When the reaction Ru(EtCp)2 → C14H17Ru* + H* (by C-H scission; Ru(EtCp)2 = bis(ethylcyclopentadienyl)ruthenium) at a full inhibitor layer of (3-aminopropyl)triethoxysilane (bound by APTES → SiC9H22NO3* + ½ H2; 1.3 per nm²), less one molecule per cell, on Ru(0001) (clean surface) (in-plane cell area 1.57 nm², pressure of the gas 10 Pa) is calculated with transition-state theory on rev-vdW-DF2//r2SCAN+rVV10 (remark: not checked against measurements; a higher saddle may lie on the way; assumes that the H is carried off; with estimated vibrations), the lg(r<sub>net</sub> / s⁻¹) per site, competing pathways excluded, T = 150 °C is 4.2, the lg(r<sub>net</sub> / s⁻¹) per site, competing pathways excluded, T = 250 °C is 4.1 and the lg(r<sub>net</sub> / s⁻¹) per site, competing pathways excluded, T = 350 °C is 4.1. When tricarbonyl(trimethylenemethane)ruthenium adsorbed on a full inhibitor layer of butanoic acid (bound by nPrCOOH → C4H7O2* + ½ H2; 5.6 per nm²), less one molecule per cell, on TiN (100), bare (in-plane cell area 1.78 nm², pressure of the gas 10 Pa) is calculated with transition-state theory on rev-vdW-DF2//r2SCAN+rVV10 (remark: not checked against measurements; its electronic state is in doubt; with estimated vibrations), the log10 θ<sub>mol</sub>,eq (fractional, non-reactive) at 250 °C is -11.3. We ran transition-state theory on rev-vdW-DF2//r2SCAN+rVV10 on the reaction OH* + Si(nBu)(OH)3 → C4H11O3Si* + H2O (Si(nBu)(OH)3 = butyltrihydroxysilane) on methylated a-SiO<sub>2</sub> (SiOCH model) with 2.8 Si-CH<sub>3</sub> and 1.4 OH per nm² (in-plane cell area 1.45 nm², pressure of the gas 10 Pa) (remark: this method missed its lab check on sticking probabilities; one patch of a glass that a learned potential made; the slab may have a lower form) and found that its lg(r<sub>net</sub> / s⁻¹) per site, competing pathways excluded, T = 150 °C is -8.8, its lg(r<sub>net</sub> / s⁻¹) per site, competing pathways excluded, T = 250 °C is -7.8, its lg(r<sub>net</sub> / s⁻¹) per site, competing pathways excluded, T = 350 °C is -7.1 and its lg(r<sub>net</sub> / s⁻¹) per site, competing pathways excluded, T = 450 °C is -6.6. When the reaction HfCl4 → HfCl3* + Cl* at a full inhibitor layer of butylphosphonic acid (bound by BuPO3H2 → PC4H10O3* + H*; 2.8 per nm²), less one molecule per cell, on native cobalt oxide, modelled as wurtzite CoO(0001) with 5.7 bridging OH/nm² (in-plane cell area 1.40 nm², pressure of the gas 10 Pa) is calculated with transition-state theory on optB88-vdW//r2SCAN+rVV10 (remark: not checked against measurements; from a constrained structure, not a true saddle; in the adsorbed product the ligand only bridges to the surface; no saddle was found; the product can fall back, so it assumes a further step that takes 1 s; this method nearly closes the oxide's gap; with estimated vibrations), the lg(r<sub>net</sub> / s⁻¹) per site, competing pathways excluded, T = 150 °C is -1.2, the lg(r<sub>net</sub> / s⁻¹) per site, competing pathways excluded, T = 250 °C is -0.8 and the lg(r<sub>net</sub> / s⁻¹) per site, competing pathways excluded, T = 350 °C is -0.4. When H2 adsorbed on amorphous WO3 with 4.1 OH per nm² (a model of tungsten's native oxide), carrying the product of O-H* + Ru(dmpd)2 → O-Ru(dmpd)* + Hdmpd (1.46 nm² cell) is calculated with r2SCAN+rVV10 (remark: one patch of a glass that a learned potential made; the precursor's own reaction is doubtful), the d(H_ads–Ru_surf), shortest is 1.72 Å, the max. intramolecular H-H elongation (adsorbed vs. gas phase) is 15 % and the Q<sub>Bader</sub>(adsorbate) is 0.03 e. We ran transition-state theory on ωB97M-V//r2SCAN+rVV10 on the reaction Hf(NMe2)4 → HfC8H24N4(H)* (in which the surface's O-H bond parts, with what it took from the surface in brackets; Hf(NMe2)4 = tetrakis(dimethylamido)hafnium) at a full inhibitor layer of 1-hexyne (bound by BuCCH + OH* → C6H9* + H2O; 5.0 per nm²), less one molecule per cell, on amorphous HfO<sub>2</sub> surface with an OH density of 6.7 nm⁻² (in-plane cell area 1.19 nm², pressure of the gas 10 Pa) (remark: not checked against measurements; from a constrained structure, not a true saddle; one patch of a glass that a learned potential made; the top may be a constrained point on the way into the layer; with estimated vibrations) and found that its Arrhenius activation energy of the surface reaction starting from the adsorbed state at 250 °C is 0.21 eV, its log10(k/s⁻¹) from the adsorbed state at 250 °C is 5.5, its log10(k<sub>rev</sub>/s⁻¹) at 250 °C is 8.7 and its log10 of the forward rate per site in s⁻¹ at 250 °C, ignoring the reverse reaction is -0.9. When MoO2Cl2 adsorbed on a full inhibitor layer of (dimethylamino)trimethylsilane (bound by SiMe3(NMe2) + H* → SiC3H9* + C2H7N; 3.3 per nm²), less one molecule per cell, on Si<sub>0.5</sub>Ge<sub>0.5</sub>(100) terminated with OH on the Si atom and H on the Ge atom of every dimer, on alternate sides of the row (A = 1.22 nm² per cell) is calculated with HSE06-D3(BJ)//r2SCAN+rVV10 (remark: not checked against measurements; one random arrangement of the alloy), the adsorption energy for molecular (undissociated) adsorption, negative if favorable is -0.95 eV. We ran RPBE//r2SCAN+rVV10 on an inhibitor layer of pinacolborane (bound by HBpin → BC6H12O2* + ½ H2) on W(110) (clean surface) (A = 1.48 nm² per cell) (remark: r2SCAN+rVV10 missed its lab check on layers' densities and losses) and found that its full-layer coverage, until sites run out or further molecules gain over 1.6 eV less than the first is 2.7 molecules per nm². When AlCl3 adsorbed on a full inhibitor layer of butanethiol (bound by BuSH → C4H9S* + ½ H2; 5.9 per nm²) on bare Mo(110) (1.54 nm² cell, gas at 10 Pa) is calculated with transition-state theory on rev-vdW-DF2//r2SCAN+rVV10 (remark: not checked against measurements; with estimated vibrations), the log10 θ<sub>mol</sub>,eq (fractional, non-reactive) at 250 °C is -8.8. We ran transition-state theory on rev-vdW-DF2//r2SCAN+rVV10 on RuO4 adsorbed on a full inhibitor layer of 1-octanethiol (bound by OctSH → C8H17S* + ½ H2; 6.1 per nm²), less one molecule per cell, on Cu(111) (clean surface) (in-plane cell area 1.48 nm², pressure of the gas 10 Pa) (remark: not checked against measurements; with estimated vibrations) and found that its log10 θ<sub>mol</sub>,eq (fractional, non-reactive) at 250 °C is 0.0. When the reaction Ru(EtCp)* + H2 → RuH* + EtCpH on β-Si3N4(0001) with 6.0 OH and 6.0 NH per nm², carrying the product of O-H* + Ru(EtCp)(NC4H4) → O-Ru(EtCp)* + pyrrole (in-plane cell area 1.50 nm², pressure of the gas 10 Pa) is calculated with transition-state theory on rev-vdW-DF2//r2SCAN+rVV10 (remark: not checked against measurements; a spin crossing wasn't calculated; the saddle may be that of another motion; the slab has a lower form; with estimated vibrations), the log10(k/s⁻¹) from the adsorbed state at 250 °C is -25.6.